First-principles data

| formula | method | remark | energy of the substitutional F above the most stable state of F there [eV] | energy of the interstitial F above the most stable state of F there [eV] |
|---|---|---|---|---|
| F diffusion in the W bulk | RPBE | the same calculation in r2SCAN missed its lab check | 0.00 | 0.81 |